Compound	Case	Functional	Remark	Rise of the absorption edge (undoped host with as many electrons in rigid bands) [eV]	Optical effective mass (undoped host with as many electrons in rigid bands) [m_e]	Unscreened plasma energy (undoped host with as many electrons in rigid bands) [eV]
bulk CdTe (F-43m) in which 3.12% of the tellurium sites are occupied by iodine (impurity density 4.5×10²⁰ cm⁻³)	neutral dopant repeated periodically, cell clamped at the dopant-free r2SCAN+rVV10 lattice, SO coupling ignored	r2SCAN	the same calculation in HSE06 missed its lab check	1.109	0.360	1.31